We ran r2SCAN on hcp Ru (11-24)[1-100] symmetric tilt grain boundary containing Si (solute concentration at the boundary of 1 atom/0.65 nm²) (remark: not checked against measurements; the host has moments that may be an artifact) and found that its energy change on moving the solute from a substitutional site in bulk Ru to the free-surface site where cleavage leaves it is -1.94 eV.